First-principles data

Crystal, System, Method, Remark, Result
zinc-blende GeSi, "complex formed by a vacant silicon site and hydrogen at an interstitial site, an ordered alloy, charge 0, spin 1/2, about Cs symmetry, nucleus: Ge with 3 Si at 2.39 to 2.40 Å, with the most spin", PBEsol on HSE06 geometries, the isotropic part lacks core polarization, isotropic component of the germanium-73 hyperfine tensor -113 MHz; ⁷³Ge anisotropic hf coupling A_aniso (A∥ = A_iso + 2A_aniso) -14.6 MHz
polar orthorhombic (Pca21) Hf0.5Zr0.5O2 with In on 6.25% of the cation sites and Ta on 6.25% of the cation sites, "stress-free, one quasi-random Hf14Zr14In2Ta2O64 cell, single domain, axis 1 the long one and 3 along the polarization as counted from fluorite", r²SCAN+rVV10, not checked against measurements, elastic tensor component C44 91 GPa; elastic tensor component C55 90 GPa; elastic tensor component C66 130 GPa